Compound  Symmetry  System  Method  Computed smallest valence-to-conduction band gap at the same k-point [eV]
GaAl4PAs4  Imm2  (100) surface, 8.0 Å film  vdW-DF-cx  1.242